r2SCAN+rVV10 run on freestanding (1̄11)-oriented monoclinic ZrO₂ (P21/c) thin film with a thickness of 2 cation layers, with 4 × (O replaced by 2 F) on each face per 44 Å² cell (remark: not checked against measurements; it may have no barrier to the lower form; only metastable) finished: mean bond length in cation layer 1 (counted from the face with the higher vacuum level) = 2.109 Å, mean bond length in cation layer 2 (counted from the face with the higher vacuum level) = 2.102 Å
r2SCAN+rVV10 run on freestanding (110)-oriented monoclinic Hf₀.₅Zr₀.₅O₂ (P21/c) thin film with a thickness of 8 cation layers, Hf and Zr in alternate planes, with 1 × (O replaced by NH) on each face per 38 Å² cell (remark: not checked against measurements; sensitive to the arrangement of H) finished: mean bond length in cation layer 1 (counted from the face with the higher vacuum level) = 2.083 Å, mean bond length in cation layer 2 (counted from the face with the higher vacuum level) = 2.134 Å, mean bond length in cation layer 3 (counted from the face with the higher vacuum level) = 2.127 Å, mean bond length in cation layer 4 (counted from the face with the higher vacuum level) = 2.131 Å, mean bond length in cation layer 5 (counted from the face with the higher vacuum level) = 2.131 Å, mean bond length in cation layer 6 (counted from the face with the higher vacuum level) = 2.127 Å
r2SCAN+rVV10 run on freestanding anatase (I41/amd) TiO₂ (101) slab with 4 cation layers, at +2% biaxial strain, bare (remark: not checked against measurements) finished: mean bond length in cation layer 1 (counted from the surface, mean of both faces) = 1.932 Å, mean bond length in cation layer 2 (counted from the surface, mean of both faces) = 1.956 Å
r2SCAN+rVV10 run on unsupported 6-cation-layer (100) slab cleaved from ferroelectric o-HfO₂ (Pca21), polar axis c, with 1 × (O added as a peroxide) on each face per 25 Å² cell (remark: not checked against measurements) finished: mean bond length in cation layer 1 (counted from the surface, mean of both faces) = 2.096 Å, mean bond length in cation layer 2 (counted from the surface, mean of both faces) = 2.117 Å, mean bond length in cation layer 3 (counted from the surface, mean of both faces) = 2.123 Å
r2SCAN+rVV10 run on free-standing α-Al₂O₃(0001) thin film (corundum, R3̄c, 8 cation layers), indexed on a 4.8 × 4.8 × 13.0 Å cell, with 1 NH3 taken up on each face per 20 Å² cell (remark: not checked against measurements) finished: mean bond length in cation layer 1 (counted from the surface, mean of both faces) = 1.817 Å, mean bond length in cation layer 2 (counted from the surface, mean of both faces) = 1.903 Å, mean bond length in cation layer 3 (counted from the surface, mean of both faces) = 1.901 Å, mean bond length in cation layer 4 (counted from the surface, mean of both faces) = 1.898 Å
r2SCAN+rVV10 run on free-standing GeO₂(001) (α-PbO₂-type parent phase, Pbcn, No. 60, thickness of 5 cation layers), indexed on a 4.3 × 5.3 × 4.8 Å cell, bare (remark: not checked against measurements) finished: mean bond length in cation layer 1 (counted from the surface, mean of both faces) = 1.828 Å, mean bond length in cation layer 2 (counted from the surface, mean of both faces) = 1.892 Å, mean bond length in cation layer 3 (counted from the surface, mean of both faces) = 1.887 Å
r2SCAN+rVV10 run on free-standing wurtzite (P6_3mc) GaN(0001) slab with 6 cation layers, 2×2 cell, with 3 × (NH2⁻ added on the positive face and H⁺ added on the negative face) per 35 Å² cell (remark: not checked against measurements) finished: mean bond length in cation layer 1 (counted from the polarization's positive face) = 1.962 Å, mean bond length in cation layer 2 (counted from the polarization's positive face) = 1.950 Å, mean bond length in cation layer 3 (counted from the polarization's positive face) = 1.948 Å, mean bond length in cation layer 4 (counted from the polarization's positive face) = 1.948 Å, mean bond length in cation layer 5 (counted from the polarization's positive face) = 1.949 Å, mean bond length in cation layer 6 (counted from the polarization's positive face) = 1.937 Å
r2SCAN+rVV10 run on 3-cation-layer CeO₂(100) slab (fluorite, Fm-3m) in vacuum, bare (remark: not checked against measurements) finished: mean bond length in cation layer 1 (counted from the surface, mean of both faces) = 2.227 Å, mean bond length in cation layer 2 (counted from the surface, mean of both faces) = 2.305 Å
r2SCAN+rVV10 run on free-standing wurtzite (P6_3mc) AlN(101̄0) slab with 6 cation layers, 2×1 cell, with 3 H2O taken up on each face per 31 Å² cell (remark: not checked against measurements) finished: mean bond length in cation layer 1 (counted from the surface, mean of both faces) = 1.841 Å, mean bond length in cation layer 2 (counted from the surface, mean of both faces) = 1.890 Å, mean bond length in cation layer 3 (counted from the surface, mean of both faces) = 1.888 Å